{"compound": "(110) defect chalcopyrite CdGa₂Te₄ surface", "space_group": "I4̄", "system": "terminated by half a plane of CdGa, with Te beneath", "method": "r2SCAN+rVV10", "surface formation energy [J/m²]": 0.69}